Calculated properties

compound, space group, system, functional, result
SnSr₆SiO₂, P4/mmm, on the lattice of Ca6SnSiO2, SevenNet-l3i5 (machine-learned potential), bulk elastic modulus 130 GPa
Ni₅Pt₆Si, Cmmm, -, PET-OMat-S (machine-learned potential), mean atomic volume 13.3 A^3/atom